Computed values

Crystal & System & Functional & Remark & Bader charge of the attacked Ta [e] & Bader charge of the leaving N [e] \\
\hline
Ta3N5 glass & reaction Ta-N + HCl → Ta-Cl + H-N of one molecule with one Ta-N bond, at one 1.89 Å bond picked for a low transition state, with the attacked Ta bonded to 5 N, and the leaving N to 3 Ta at angles of 93° and 172° to the bond, before the molecule comes & r2SCAN+rVV10 & a learned potential made the glass & 2.54 & -1.45 \\